At the HISS level, NiAs-type ScTe shows a N(E) within ~0.4 eV of EF of 0.418 states/eV per atom.
According to r²SCAN, Mo substituting for Ta in rhombohedral Li2TaBiO6 (R3) (1 in 7) has a unit cell dimension a of 5.217 Å, a length of lattice vector c of 14.03 Å, an average distance from the dopant site to its 6 nearest neighbors of 1.929 Å and a ΔV_atom/V_atom of 0.346 %.
At the LDA level, the (0001) facet of trigonal NbW2 (P-3m1) (11.0 Å film) shows a computed band gap of 0.00 eV.
At the PBEsol level, a neutral vacant O site (site 2 of 4) in orthorhombic La3CuO6 (Cmc2_1) (40-atom cell, from the pure elements) shows an E_f of 0.68 eV.